P for Si in plane 3 (site 1, with 3 Ge and 1 Si as neighbours) at a contact of amorphous Ti0.50(Si,Ge)0.50 on Si0.5Ge0.5, sample 7 by HSE06 + spin-orbit coupling => segregation energy from the bulk -0.7 eV, shift of the electron barrier -0.949 eV
Ga for Si in the film (site 8, with 9 Ti as neighbours) at a contact of amorphous Ti0.62(Si,Ge)0.38 on Si0.5Ge0.5, sample 2 by PET-MAD (a learned potential, unrelaxed) => segregation energy from the bulk 0.558 eV
P_Si at the a-Ti₀.₅₀Si₀.₅₀/Si contact (sample 17, plane 2, site 4, neighbours: 3 Ti, 3 Si) by HSE06 + spin-orbit coupling (our DFT code) => segregation energy from the bulk -0.584 eV, shift of the electron barrier -0.176 eV
silicon contacted by amorphous Ti₀.₅₀Si₀.₅₀ (sample 23) with B in place of Si at site 1 of plane 3 (4 neighboring Si atoms) by r2SCAN (our DFT code, unrelaxed) => segregation energy from the bulk -0.701 eV, shift of the electron barrier 0.324 eV
silicon contacted by amorphous Ti₀.₃₃Si₀.₆₇ (sample 3) with Se in place of Si at site 1 of plane 1 (4 neighboring Si atoms) by PET-MAD (a learned potential, unrelaxed) => segregation energy from the bulk -0.588 eV
substitutional Se on Si site 1 (3 Ti, 2 Ge and 1 Si neighbors) in plane 1 of the amorphous Ti₀.₅₀(Si,Ge)0.50/Si₀.₅Ge₀.₅ interface (sample 6) by PET-MAD (a learned potential, unrelaxed) => segregation energy from the bulk -1.52 eV
In for Si in plane 1 (site 2, with 1 Ti, 2 Ge and 2 Si as neighbours) at a contact of amorphous Ti0.33(Si,Ge)0.67 on Si0.5Ge0.5, sample 2 by PET-MAD (a learned potential, unrelaxed) => segregation energy from the bulk -0.158 eV
As_Si at the a-Ti₀.₅₀Si₀.₅₀/Si contact (sample 11, plane 1, site 1, neighbours: 3 Ti, 3 Si) by PET-MAD (a learned potential, unrelaxed) => segregation energy from the bulk -0.371 eV
Sb in a void of the film (site 1, with 3 Ti and 5 Ge as neighbours) at a contact of amorphous Ti0.50Ge0.50 on Ge, sample 1 by r2SCAN (VASP, unrelaxed, k points: 4, spin orbit: False) => segregation energy from the bulk 0.75 eV, shift of the electron barrier -0.0652 eV
S for Ge in plane 2 (site 4, with 2 Ge and 2 Si as neighbours) at a contact of amorphous Ti0.33(Si,Ge)0.67 on Si0.5Ge0.5, sample 2 by PET-MAD (a learned potential, unrelaxed) => segregation energy from the bulk -0.753 eV
Sb_Si at the a-Ti₀.₅₀Si₀.₅₀/Si contact (sample 15, plane 2, site 4, neighbours: 1 Ti, 4 Si) by PET-MAD (a learned potential, unrelaxed) => segregation energy from the bulk -0.0604 eV
substitutional Sn on Si site 4 (7 Ti and 3 Si neighbors) in the film of the amorphous Ti₀.₅₀Si₀.₅₀/Si contact (sample 3) by r2SCAN (VASP, relaxed) => segregation energy from the bulk 1.19 eV, shift of the electron barrier 0.0167 eV, volume added by the dopant 8.83 Å³
Se_Si at the a-Ni₀.₅₀Si₀.₅₀/Si contact (sample 4, plane 1, site 1, neighbours: 1 Ni, 3 Si) by PET-MAD (a learned potential, unrelaxed) => segregation energy from the bulk -1.32 eV
silicon contacted by amorphous Pt₀.₅₀Si₀.₅₀ (sample 1) with In in place of Si at site 1 of plane 4 (4 neighboring Si atoms) by r2SCAN (VASP, relaxed, k points: 4, spin orbit: False) => segregation energy from the bulk -0.217 eV, shift of the electron barrier -0.127 eV, volume added by the dopant 10.2 Å³
As_Ge at the a-Ti₀.₅₀(Si,Ge)0.50/Si₀.₅Ge₀.₅ contact (plane 3, site 3, 1 Ge + 3 Si neighbours, sample 11) by r2SCAN (VASP, relaxed, k points: 4) => segregation energy from the bulk -0.514 eV, shift of the electron barrier -0.953 eV, volume added by the dopant 0.917 Å³
silicon contacted by amorphous Co₀.₅₀Si₀.₅₀ (sample 3) with P in place of Si at site 1 of plane 3 (4 neighboring Si atoms) by r2SCAN (VASP, relaxed, k points: 4) => segregation energy from the bulk -0.727 eV, shift of the electron barrier -0.530 eV, volume added by the dopant -1.91 Å³